I2O5 (Cm) by r2SCAN => E_f -0.19 eV per atom; vs experiment: I2O5 (P21/c): formation enthalpy = -158.1 kJ/mol (298 K)
Y2ThC2Br2 (R-3m) by HSE06+D3 => E_f -1.19 eV per atom
Mo2CoB4 (Immm) by r2SCAN => E_f -0.22 eV per atom
K2P2S6 (Immm) by r²SCAN+rVV10 => E_f -0.80 eV per atom
NO2 (P63mc) by r²SCAN+D4 => E_f -0.10 eV per atom
Li12BaSn (Fm-3c) by r2SCAN => E_f -0.10 eV per atom
NaGaBr4 (I41/a) by r²SCAN+rVV10 => E_f -1.22 eV per atom
BaZn5 (P6/mmm) by r2SCAN => E_f -0.18 eV per atom
Ac2GeBr (R-3m) by r²SCAN+rVV10 => E_f -1.37 eV per atom
NiAuSb2 (P-3m1) by r2SCAN => E_f -0.14 eV per atom
GaSn2Br5 (P-1) by r2SCAN => E_f -0.75 eV per atom
AlVO4 (Imma) by r2SCAN => E_f -2.80 eV per atom